Computed values

| Formula | System | Method | Remark | Enthalpy at 298 K relative to the separated reactants [kJ/mol] |
|---|---|---|---|---|
| entrance-channel complex of the gas-phase MoO2F2 + HCOOH → MoO2(HCOO)F + HF protolysis | singlet spin state | ωB97M-V//ωB97X-D3(BJ) | not checked against measurements | -60.4 |
| post-reactive complex in the gas-phase abstraction reaction of H atoms with GaF3 to give GaF2 and HF | multiplicity = 2 | PW6B95-D3(BJ)//ωB97X-D3(BJ) | not checked against measurements | -93.9 |
| product complex for the gas-phase protonolysis reaction Ir(CH2CHCH2)(CO)3 + N2H4 → Ir(NH2NH)(CO)3 + CH3CHCH2 | singlet spin state | PBE0-D3(BJ)//ωB97X-D3(BJ) | not checked against measurements | -2.4 |
| gas-phase RhCl3 + Al(CH3)3 ligand-exchange product complex before dissociation into Rh(CH3)Cl2 and Al(CH3)2Cl | singlet spin state | PBE0-D3(BJ)//ωB97X-D3(BJ) | not checked against measurements; a ground state's spin is unsure | -352.8 |
| initial complex formed between RhCl(PF3)2 and H2O in the gas phase before the oxidative-addition step that yields RhH(OH)Cl(PF3)2 | singlet spin state | ωB97M-V//ωB97X-D3(BJ) | not checked against measurements | -103.6 |
| an intermediate of the gas-phase ligand exchange MoOF4 + Al(CH3)2Cl → MoOClF3 + Al(CH3)2F | singlet, with both the old and the new bonds | ωB97M-V//ωB97X-D3(BJ) | not checked against measurements | -101.1 |
| product-side complex along the gas-phase abstraction path from NiCl2 + SiH3 to NiCl + SiH3Cl | multiplicity = 2 | r2SCAN-D4//ωB97X-D3(BJ) | not checked against measurements | -195.1 |
| product complex for the gas-phase protonolysis reaction MoF6 + N2H4 → Mo(NH2NH)F5 + HF | singlet spin state | PBE0-D3(BJ)//ωB97X-D3(BJ) | not checked against measurements | -78.7 |